First-principles data

| compound | case | theory | remark | core-level Nb 3d binding-energy shift (relative to Nb on Hf's site at charge +1) [eV] |
|---|---|---|---|---|
| monoclinic HfO$_{2}$ | Nb-Y pair (Nb$_{Hf}$–Y$_{Hf}$), charge 0, atom: Nb with 7 O at 1.89 to 2.25 Å, part of the defect | HSE06 ΔSCF on r2SCAN geometries | such values missed their lab check, which had only other elements | -0.31 |